First-principles data

According to DD-PBE0 on HSE06 geometries, Cu on Ga's site in beta-Ga2O3 (C2/m) (charge -1, spin 1/2, on the Ga site with 6 O at a mean 2.00 Å, about C1 symmetry, nucleus: O with 2 Ga at 1.82 Å and 1 Cu at 1.95 Å, 1.95 Å from the atom with the most spin) has an isotropic ¹⁷O HFCC of -58.4 MHz, an anisotropic ¹⁷O hyperfine coupling constant b (A∥ = a + 2b) of -8.12 MHz, a ¹⁷O C_Q of 6.88 MHz and a net spin within the atom's Voronoi cell of 0.046 electrons.
According to r2SCAN+rVV10//rev-vdW-DF2, the reaction HCl* + O* → OH* + Cl* on Al/Co-terminated CoAl(110) (remark: the same calculation in rev-vdW-DF2 missed its lab check; the slab's lower magnetic state isn't used; the top lies below the separated reactants or products) has an activation barrier with respect to the separately adsorbed reactants of -0.18 eV.
According to r2SCAN + SOC + Boltzmann transport with a constant mean free path, silver bismuthate (R-3, no. 148) (r²SCAN geometry) (remark: the same calculation in r2SCAN missed its lab check; its Fermi surface is small, so slight doping could change this greatly) has an effective carrier density derived from the magnitude of the averaged Hall coefficient at 295 K of 0.124 ×10²² cm⁻³ and a Hall mobility per nm of mean free path at 295 K of 2.65 cm² V⁻¹ s⁻¹.
At the r2SCAN+rVV10 level, perovskite SrTiO3:Ba (4 Ba_Sr per 8 f.u.) (one special quasirandom structure, stress-free) (remark: not checked against measurements) shows an energy of formation from the perovskites, 0.5 SrTiO3 + 0.5 BaTiO3 of 21.4 meV per formula unit.
At the DFT (r2SCAN) level, the (C_i + Si_C) complex in cubic diamond (carbon) (defect charge -2, Cs point symmetry) shows a d_min(C–C) at the defect of 1.321 Å and a total spin moment m_spin of 0 μ_B.
According to r2SCAN+rVV10//rev-vdW-DF2, the reaction CH2CH(O)CHC* + O* → CHCH(O)CHC* + OH* on the Ir(111) surface (remark: the same calculation in rev-vdW-DF2 missed its lab check; a much lower path may exist) has an activation barrier with respect to the separately adsorbed reactants of 1.66 eV.
According to r2SCAN on HSE06 geometries, a Mg_Si center in 4H-silicon carbide (P63mc, no. 186) (4H polytype, charge -1, spin 1/2, on the quasi-cubic site of Si, about Cs symmetry, nucleus: C with 3 Si at 1.85 to 1.86 Å and 1 Mg at 2.18 Å, with the most spin) (remark: in a test radical the isotropic part was over 25% off the all-electron value) has a ¹³C Fermi contact term a of 72.0 MHz and a dipolar part of the ¹³C hyperfine interaction, (A∥ − A_iso)/2 of 45.9 MHz.
According to DFT (r2SCAN), O-vacancy defect near the interface of an amorphous Al2O3 film on amorphous InGa3Zn2O8 (1.9 Å into the amorphous Al2O3 from interface 2, total charge +2, reaction: H in the O vacancy + H on a nearby anion → the vacancy + H2) (remark: one path at one site in one model; only H's modes are counted; not checked against measurements) has a ΔE_ZPE‡ (forward, H) of -0.082 eV, a ZPE correction to the forward barrier (D) of -0.058 eV, a ZPE correction to the reverse activation energy (H) of 0.044 eV, a zero-point vibrational energy correction to the reverse activation barrier, deuterium isotope of 0.031 eV, a change in reaction energy due to zero-point energy, for hydrogen of -0.127 eV and a zero-point energy correction to the reaction energy, with deuterium of -0.090 eV.
At the RPBE + dilute-defect thermodynamics level, interstitial Si in Hf2Si (I4/mcm) (in an open site, not as a dumbbell, lowest such form found) (remark: not checked against measurements) shows an apparent activation energy of defect formation at 300 °C in the perfectly stoichiometric compound of 4.36 eV, an apparent activation energy of defect formation at 300 °C for a 0.2 at.% Hf excess of 6.78 eV and an apparent activation energy of defect formation at 300 °C for a 0.2 at.% Si excess of 2.73 eV.
At the HSE06 on r2SCAN geometries level, an In atom (bonded to 6 O at 2.14 to 2.31 Å) in a-InGaZnO (In:Ga:Zn = 3:1:2) (pristine structure from quench run 1) (remark: such values missed their lab check, which had only other elements; a learned potential made the glass) shows a QCC C_Q for In-115 of 148 MHz.
According to LAK on r2SCAN geometries, an In atom (neighbours O at 2.06, 2.14, 2.16, 2.18 and 2.25 Å; nearest metal Zn at 3.04 Å; 5.19 Å from the defect) at an O vacancy holding one H (charge 0; as H on metal; the missing O was bonded to 1 Ga and 3 Zn; nearest metals Zn at 1.6 Å, Zn at 1.7 Å, Zn at 1.8 Å, Zn at 3.5 Å and Zn at 3.5 Å) in a-InGaZnO (In:Ga:Zn = 1:3:6) (remark: not checked against measurements; a learned potential made the glass; the isotropic part lacks core polarization; this form is never the stable one in HSE06) has a ¹¹⁵In Fermi contact hyperfine coupling of 37.6 MHz, a weakest principal hyperfine coupling to the indium-115 nucleus of 35.4 MHz, a ¹¹⁵In HFCC (intermediate-magnitude principal component) of 36.0 MHz and a principal ¹¹⁵In hyperfine coupling constant of greatest magnitude of 41.4 MHz.
At the RPBE//rev-vdW-DF2 level, the dissociation step *RuH(PF2) → *RuH + *PF2 on the (0001) facet of Ru (remark: this method puts whole depositions too far uphill) shows a reaction energy at infinite separation of the adsorbed species of 0.15 eV.
At the DFT (PBEsol) level, vacancy-compensated Ca-doped Pca2₁ ZrO2, Ca on 3.12% of cation sites and vacancies on 1.56% of O sites (in-plane cell vectors of the polar phase's (111) plane scaled by 0% biaxial strain, own orientation of lowest energy, one special quasi-random Zr31CaO63 cell) (remark: not checked against measurements) shows an energy relative to the polar orthorhombic Pca2_1 film of 0.0 meV per formula unit.
According to scalar-relativistic ωB97M-V, a two-atom system of uncharged O and La in free space (lowest electronic state found, relative to the separated-atom limit) (remark: not checked against measurements; the basis may hold a barely bound electron too tightly) has an E_int at R = 0.35 Å of 2290.3 eV.
According to PBEsol + Boltzmann transport with a constant relaxation time, Au5K (P6/mmm, no. 191) (r²SCAN geometry) (remark: the same calculation in r2SCAN missed its lab check on Hall coefficients for a constant mean free path) has a low-field Hall coefficient R_0 for H ∥ a at T = 295 K of -0.328 ×10⁻¹⁰ m³/C, a low-field ordinary R_H (295 K, H ∥ c) of -2.98 ×10⁻¹⁰ m³/C and an orientation-averaged normal Hall coefficient at 295 K (low field, negative for n-type conduction) of -1.21 ×10⁻¹⁰ m³/C.
At the HISS level, a silicon monovacancy near the interface of Si4O5N2 with the (001) face of silicon (in Si, 3.3 Å from interface 2, site coordinated by 4 Si, E_F at the Si VBM, chemical potential referenced to Si) (remark: one site in one model; probably a metastable form; not converged with the cell's size; not checked against measurements) shows a formation energy of the defect with charge q = -1 of 5.02 eV.
At the optB88-vdW//rev-vdW-DF2 level, the reaction [RuCl2(CO)3]2(g) + 5/3 Si3H8(g) → Ru2Si3(s) + 2 SiCl2(g) + 6 CO(g) + 20/3 H2(g) (remark: this method missed its lab check, putting depositions too far uphill) shows an electronic contribution to the reaction energy of 2.59 eV, a reaction Gibbs energy at 200 °C with all gaseous species at partial pressures of 1 bar of -5.49 eV, a reaction Gibbs energy at 300 °C with all gaseous species at partial pressures of 1 bar of -7.01 eV and a reaction Gibbs energy at 400 °C with all gaseous species at partial pressures of 1 bar of -8.52 eV.
According to transition-state theory on r2SCAN+rVV10, the etch step *OH + *OH → *O + H2O(g) (H2O forming from OH and a neighbouring OH; once the site has reacted with 2 HF) on bare (110) surface of rutile TiO2 (cell area 1.15 nm²) (remark: not checked against measurements; sensitive to the slab's thickness; the initial surface may have a lower form; the products lie above the transition state) has a log10 k for crossing the barrier at 25 °C (k in s⁻¹) of -8.9, a log10 k for crossing the barrier at 250 °C (k in s⁻¹) of 0.5 and a log10 k for crossing the barrier at 600 °C (k in s⁻¹) of 5.5.
According to DD-r2SCAN, a Pd_Ga center in gallium nitride (most stable geometry for each charge state) (remark: not checked against measurements) has a relaxation volume at charge -1, Fermi level at the top of the valence band of 6.7 Å3, a relaxation volume for q = -1, E_F at the CBM of 0.7 Å3, a gradient of formation energy against tensile biaxial strain, (001) plane, charge -1, p-type limit (E_F at VBM) of -129 meV/%, a strain sensitivity of the defect formation energy under [100] uniaxial tensile stress, signed minimum over orientations (q = -1, Fermi level at VBM) of -56 meV/% and an upper limit over orientations of the formation energy vs. tensile strain slope, uniaxial stress along [100], charge -1, Fermi energy at the valence band edge of -37 meV/%.
At the DFT (r2SCAN) level, TiN/PdSi(010) interface with a thin melt-quenched TiN layer on MnP-type PdSi (film areal density 44×10¹⁴ cm⁻², averaged over 2 structural models, A = 137 Å²) (remark: not checked against measurements; a learned potential made the layer; so thin a layer can crystallize, which makes the result depend on the cell; a lower electronic state was found but not used) shows a share of surface-reflected electrons that conserve k∥ of 0.38 and an interband reflection probability of electrons of 0.61.
According to LAK ΔSCF on r2SCAN geometries, an In atom (with a share of the trapped electrons; neighbours O at 2.11, 2.13 and 2.17 Å; nearest metal Zn at 2.63 Å; 1.23 Å from the defect) at an O vacancy (charge 0; the missing O was bonded to 1 In and 2 Zn; nearest metals In at 1.2 Å, Zn at 2.3 Å, Zn at 2.4 Å, In at 3.0 Å and Zn at 3.1 Å) in a-InGaZnO (In:Ga:Zn = 2:1:3) (remark: not checked against measurements; a learned potential made the glass; includes a lasting rearrangement of the glass) has a ΔBE(In 3d) relative to the In mean in the defect-free film of -0.06 eV.
According to HSE06 band edges on the r2SCAN+rVV10 line-up, a RuAl(110)/FE-Hf0.5Zr0.5O2(001) (Pca2_1)/RuAl(110) junction at zero bias (short circuit) (film thickness 6 cation planes, chemically ordered alloy, CsCl-structured RuAl strained in-plane to match the film, atomically sharp interfaces, single-domain state, P measured from cubic fluorite) (remark: this method missed its lab check; the film is so thin that its interfaces distort its middle) has an electron Schottky barrier height with polarization pointing away from the interface of 2.04 eV, an n-type SBH (polarization into the interface) of 1.94 eV, a p-type SBH (polarization away from the interface) of 3.72 eV and a hole injection barrier at the electrode to which the polarization points of 3.82 eV.
According to harmonic transition-state theory on r2SCAN+rVV10//rev-vdW-DF2, AlH2(CH3)* decomposition to AlH2* + CH3* on an Al-terminated γ-TiAl(110) slab (remark: the same calculation in rev-vdW-DF2 missed its lab check on barriers; the slab's lower magnetic state isn't used) has a base-10 logarithm of the forward reaction rate constant in s⁻¹ at 200 °C of 1.8, a base-10 logarithm of the forward reaction rate constant in s⁻¹ at 300 °C of 3.6, a base-10 logarithm of the forward reaction rate constant in s⁻¹ at 400 °C of 4.9, a log10 of the reverse reaction rate per site in s⁻¹ at unit coverages and 300 °C of 8.6 and a log10 of the reactive sticking coefficient at 300 °C of 0.0.
At the HSE06 on r2SCAN geometries level, In2O3:Zr (Ia-3, [Zr] = 9.5×10²⁰ cm⁻³, 3.12% of In sites) (charge-neutral periodic doping, site bonded to 6 oxygen atoms, cell fixed to the undoped r2SCAN lattice, dopant site symmetry 2, no spin-orbit interaction) (remark: this method missed its lab check; another form is close in energy, and other methods may prefer it) shows an E_F − E_V of 3.783 eV, a blue shift of the absorption edge of 1.208 eV, an electron optical effective mass of 0.378 m₀ and a bare plasma frequency ω_p of 1.87 eV.